We ran RPBE on Ag at the Σ5 (210)[001] symmetric tilt grain boundary in fcc Rh (one solute atom per 0.81 nm²) (remark: the same calculation in r2SCAN missed its lab check) and found that its segregation energy at the most stable site, relative to a substitutional site in bulk Rh (negative = favorable segregation) is -0.78 eV.